Calculated properties

According to HSE06, Ba2Ga3Al4Ge (P-4m2) (under biaxial strain of +3% in the (001) plane) has a mean density of states in a window of roughly ±0.2 eV centred on EF of 0.211 states/eV per atom and a ⟨σ∥⟩ (tension positive) of 2.980 GPa.